Q: What does r2SCAN meta-GGA give for BaO4U (space group R-3m, #166)?
A: The total magnetic moment per atom is 0.00 μB per atom.

Q: What does r2SCAN meta-GGA give for CuGaTi (space group P-6m2, #187)?
A: The total magnetic moment per atom is 0.00 μB per atom.

Q: What does r2SCAN meta-GGA give for Ba3Hg4Te (space group R-3m)?
A: The total magnetic moment per atom is 0.00 μB per atom.

Q: What does GGA-PBEsol give for H4Mg2NbRh (space group P4/mmm, #123)?
A: The total magnetic moment per atom is 0.00 μB per atom.

Task: estimate the vdW-DF-cx result for AgAuBr2 (space group C2/m, #12).
Answer: total magnetic moment per atom 0.00 μB per atom

Q: What does r2SCAN meta-GGA give for Bi2SiO5 (space group Cmcm)?
A: The total magnetic moment per atom is 0.00 μB per atom.

Q: What does HSE06 hybrid DFT give for BeC2MgN4 (space group C222, #21)?
A: The total magnetic moment per atom is 0.00 μB per atom.

Task: estimate the r2SCAN+rVV10 result for KTlO (space group C2/m).
Answer: total magnetic moment per atom 0.00 μB per atom

Task: estimate the r2SCAN meta-GGA result for AlIrO4 (space group Cmmm).
Answer: total magnetic moment per atom 0.00 μB per atom

Task: estimate the r2SCAN meta-GGA result for Cs2F5Ga (space group P4/mmm, #123).
Answer: total magnetic moment per atom 0.00 μB per atom

Q: What does r2SCAN meta-GGA give for O4SeTe (space group Ima2, #46)?
A: The total magnetic moment per atom is 0.00 μB per atom.

Task: estimate the r2SCAN+rVV10 result for Cl6NaOs (space group R-3, #148).
Answer: total magnetic moment per atom 0.00 μB per atom

Task: estimate the r2SCAN+rVV10 result for MoS2 (space group C2/m).
Answer: total magnetic moment per atom 0.00 μB per atom

Q: What does HSE06 hybrid DFT give for CdCu2O4Si (space group C222, #21)?
A: The total magnetic moment per atom is 0.00 μB per atom.

Task: estimate the r2SCAN meta-GGA result for C2ScTa (space group R-3m, #166).
Answer: total magnetic moment per atom 0.00 μB per atom

Task: estimate the r2SCAN+rVV10 result for PdTiTe2 (space group P3m1).
Answer: total magnetic moment per atom 0.00 μB per atom

Task: estimate the r2SCAN+rVV10 result for O4SbV (space group P21/m, #11).
Answer: total magnetic moment per atom 0.00 μB per atom

Task: estimate the r2SCAN+rVV10 result for Br6NbRb (space group F-43m, #216).
Answer: total magnetic moment per atom 0.00 μB per atom

Task: estimate the r2SCAN+rVV10 result for Br3ClNa3Tl (space group Pm-3m, #221).
Answer: total magnetic moment per atom 0.00 μB per atom

Q: What does r2SCAN meta-GGA give for O6SrTe2 (space group Ima2, #46)?
A: The total magnetic moment per atom is 0.00 μB per atom.

Q: What does r2SCAN+rVV10 give for ScAlN2 (space group P3m1)?
A: The total magnetic moment per atom is 0.00 μB per atom.

Q: What does r2SCAN meta-GGA give for HPSi2 (space group Pnma, #62)?
A: The total magnetic moment per atom is 0.00 μB per atom.

Q: What does r2SCAN meta-GGA give for RaPt2O4 (space group I41/a)?
A: The total magnetic moment per atom is 0.00 μB per atom.

Task: estimate the r2SCAN meta-GGA result for Li2RhAl (space group F-43m).
Answer: total magnetic moment per atom 0.00 μB per atom